crystal	symmetry	method	remark	result
ScMg2In4	#65	DFT (r2SCAN)	-	plasma frequency 4.73 eV; rms Fermi velocity 7.30 ×10⁵ m/s; resistivity times mean free path 17.0 ×10⁻¹⁶ Ω m²; lowest plasma frequency 4.20 eV; highest plasma frequency 5.05 eV; resistivity times mean free path along best axis 14.8 ×10⁻¹⁶ Ω m²
YIn2AlS6	#15	r2SCAN + spin-orbit coupling	-	valence spin splitting 0.00 meV; valence spin splitting coefficient α 0.00 eV Å; conduction spin splitting 0.00 meV; conduction spin splitting coefficient α 0.00 eV Å
VRh6Ga	#123	DFT (r2SCAN)	metallic, and in good metals electrons carry most of the heat	bulk over shear modulus 2.09; longitudinal sound speed 6.10 km/s; transverse sound speed 3.30 km/s; mean sound speed 3.68 km/s; Debye temperature 459 K; minimum lattice thermal conductivity 1.2 W/(m K)
Mn5Ru6Ge	#65	DFT (r2SCAN)	-	electrons per atom (filled shells, Ge 4p) 2.9; band centre from the Fermi level (filled shells, Ge 4p) -4.36 eV
Rb2YBiSe4	P2/m	r2SCAN shifted to the HSE06 gap + spin-orbit coupling	-	computed onset above band gap 0.15 eV; onset of direct absorption at 10 per μm 2.43 eV; direct absorption at 589 nm 1.3 per μm; efficiency of an ideal solar cell 0.5 μm thick by direct absorption 19.4 %
Y2AsSe	#166	DFT (r2SCAN)	-	shear modulus 52.5 GPa; Young's modulus 129 GPa; Poisson ratio 0.23; density 5.65 g/cm³; hydrostatic bulk modulus 80.9 GPa; universal anisotropy index 0.80
TlSrTiCl6	#9	hybrid DFT (HSE06)	-	sizes of the largest moments within atomic spheres (Ti) 0.82 μB
Y3Co2Pt	#123	DFT (r2SCAN)	-	site moments (Co) 1.44 μB
RbCdNpTe3	#11	hybrid DFT (HSE06)	-	computed least direct gap 1.64 eV
LaOSe	#139	r2SCAN shifted to the HSE06 gap	-	refractive index at 589 nm (across c) 2.33; refractive index at 589 nm (along c) 2.58
Na4Ac3SbS8	#166	r2SCAN+rVV10 shifted to the HSE06 gap	-	refractive index at 589 nm (across c) 2.69; refractive index at 589 nm (along c) 2.47
CaCuBi	#216	hybrid DFT (HSE06)	-	computed least direct gap 0.16 eV; computed band gap with spin-orbit coupling 0.00 eV
LaCu4Al	#65	DFT (r2SCAN)	-	states at the Fermi level per eV per atom of its element (La 5d) 1.06; states at the Fermi level per eV per atom of its element (La 4f) 0.080; states at the Fermi level per eV per atom of its element (Cu 3d) 0.12; states at the Fermi level per eV per atom of its element (Al 3p) 0.58
CaRuCu	#74	DFT (r2SCAN)	-	mean Bader basin volume (Ca) 12.9 Å³; mean Bader basin volume (Ru) 21.8 Å³; mean Bader basin volume (Cu) 16.6 Å³
CaNi4Ge2	#136	DFT (r2SCAN)	-	width of hyperbolic range 0.00 eV; mean interband ε2 from 800 to 2500 nm 40
Y3PdIn3Ge2	#189	DFT (r2SCAN)	-	states at the Fermi level 0.43 per eV per atom